Simulation summary

- AuNb5 (Cmmm, No. 65): DFT-r2SCAN density of states within about 0.4 eV of the Fermi level 0.897 states/eV per atom
- ThHfCa2Br12 (Pmm2, No. 25): SevenNet-0+D3(BJ) (machine-learned potential) formation energy -1.94 eV/atom
- GaTi4C2 (Cmcm, No. 63), V_{Ga}^0 defect, 42-atom cell: DFT-r2SCAN mean outward shift of the defect site's first shell of neighbours -0.064 Å, largest shift of a host atom 0.111 Å
- 2H-MoSe2, Rh_{Mo} defect, 1 in 8: r²SCANh (remark: doubtful) calculated gap between filled and empty levels 0.000 eV